Calculated properties

Na<sub>3</sub>MoO<sub>4</sub>Cl (P4/nmm), structure relaxed at the r²SCAN level by G₀W₀@r²SCAN => calculated lowest direct bandgap 7.59 eV